DFT results

r2SCAN+rVV10 gives one adsorbed N atom on an Re(0001) substrate a closest Re separation at the energetically most favourable adsorption site of 1.95 Å, an adatom z coordinate at its ground-state site, with the clean surface's topmost atom at z = 0 of 1.13 Å, a Bader charge at the most stable site of -1.17 e, an absolute value of the Hirshfeld-projected spin moment on the adatom, most stable site of 0.00 μ_B and a hcp-site energy referenced to the fcc site of -0.195 eV.